Calculations on a neutral H interstitial in PbTiO3 (P4mm) (30-atom cell, from the pure elements) with DFT (LDA) yield a formation energy E_f of 0.9 eV.
Calculations on a neutral Cu interstitial in BaThBr6 (Pmma) (pure-element reservoirs, 32-atom supercell) with rVV10 (remark: doubtful: this method may have relaxed the cell to another structure than the given one) yield a formation energy E_f of 2.0 eV.
Calculations on a neutral Nb vacancy in a sheet of NbSe2 (in-plane biaxial strain ε = +2.4%, 36-atom cell, Nb-rich limit) with DFT (PBE) (remark: doubtful: it includes the strain energy of another functional's geometry) yield a formation energy E_f of 4.8 eV.
Calculations on a neutral Se vacancy in a sheet of ordered GaSe0.5S0.5 (pure-element reservoirs, 48-atom supercell) with MACE-MPA-0 (machine-learned potential) yield a formation energy E_f of 2.1 eV.
Calculations on a neutral Te vacancy in ordered CdTe0.5Se0.5 (P-4m2) (pure-element reservoirs, 32-atom supercell) with DFT (PBEsol) (remark: doubtful: it includes the strain energy of another functional's geometry) yield a formation energy E_f of 2.7 eV.
Calculations on a neutral Ca vacancy in CaIn2 (P63/mmc) (36-atom supercell, In-rich conditions) with PW91 (remark: doubtful: it includes the strain energy of another functional's geometry) yield a formation energy E_f of 0.2 eV.
Calculations on a neutral N vacancy (site 2 of 4) in Sc4AlInN6 (Cmmm) (24-atom cell, from the pure elements) with WC (remark: doubtful: it includes the strain energy of another functional's geometry) yield a formation energy E_f of 1.9 eV.
Calculations on neutral antisite Nb on the Ru sublattice (14-fold site) in NbRu3Al2 (Cmmm) (pure-element reservoirs, 24-atom supercell) with DFT (PBEsol) yield a formation energy E_f of 1.5 eV.
Calculations on a neutral Sn interstitial in vacancy-ordered double perovskite Cs2SnI6 (pure-element reservoirs, 36-atom supercell) with DFT (PBE) yield a formation energy E_f of -0.7 eV.
Calculations on a neutral Al interstitial in Al2TeSe (R3m) (52-atom cell, from the pure elements) with r²SCAN+D4 (remark: doubtful: it includes the strain energy of another functional's geometry) yield a formation energy E_f of 2.2 eV.
With DFT (PBE), we obtain for a neutral Cu vacancy in CuInSn2O6 (R3) (pure-element reservoirs, 40-atom supercell) a formation energy E_f of 0.1 eV.
With PET-OMAD-S+D3(BJ) (machine-learned potential), we obtain for neutral antisite I on the Bi sublattice in AgBiAsI (R3m) (pure-element reservoirs, 28-atom supercell) a formation energy E_f of 0.3 eV.